Calculated properties

In3CdO5F (I2_12_12_1, #24) was studied in r2SCAN+rVV10, where its atomic volume equals 13.4 Å³ per atom.
Interstitial He in AgNpO4 (Cmmm) was studied in r²SCAN, where its binding energy E_b of one inserted He atom equals -0.67 eV, its relaxation volume of one He interstitial equals 6.9 Å3 and its change in total magnetization of the cell upon insertion of one He atom equals 0.00 μB.